Calculations on a F substitutional on O next to a La substitutional on Zr in HfO₄Zr (No. 7) (polar orthorhombic phase, Hf and Zr in alternate (001) planes, charge +1, spin 1/2, on the O site with 2 Hf and 1 Zr at a mean 2.11 Å, about C1 symmetry, nucleus: Zr with 7 O at 2.02 to 2.29 Å, 2.12 Å from the atom with the most spin) with DD-PBE0 on HSE06 geometries (remark: a lower, rearranged state exists) yield a quadrupole coupling eQVzz/h of ⁹¹Zr of 41.4 MHz and a net spin on the atom (in its Voronoi cell) of -0.013 electrons. Calculations on Ge on Zr's site next to Si on Zr's site in monoclinic ZrO2 (P21/c) (charge +1, spin 1/2, about C1 symmetry, nucleus: Zr with 7 O at 2.04 to 2.27 Å, 2.25 Å from the atom with the most spin) with r2SCAN on HSE06 geometries (remark: the sign means little, as η is near 1) yield a quadrupole coupling eQVzz/h of ⁹¹Zr of 18.9 MHz. With DD-PBE0 on HSE06 geometries, we obtain for a N substitutional on O next to a Zr substitutional on Hf in monoclinic HfO₂ (No. 14) (charge +2, spin 1/2, on the O site with 3 Hf at a mean 2.08 Å, about C1 symmetry, nucleus: Zr with 6 O at 2.04 to 2.28 Å and 1 N at 2.15 Å, part of the defect, 2.15 Å from the atom with the most spin) a quadrupole coupling eQVzz/h of ⁹¹Zr of 44.7 MHz and a net spin on the atom (in its Voronoi cell) of -0.006 electrons. With DD-PBE0 on HSE06 geometries, we obtain for Zr on La's site next to a vacancy of O in hexagonal La2O3 (P-3m1) (charge -2, spin 3/2, on the O site with 4 La at a mean 2.39 Å, about C3v symmetry, nucleus: Zr with 3 O at 2.06 Å, part of the defect, 3.42 Å from the atom with the most spin) (remark: not checked against measurements) a quadrupole coupling eQVzz/h of ⁹¹Zr of -87.8 MHz.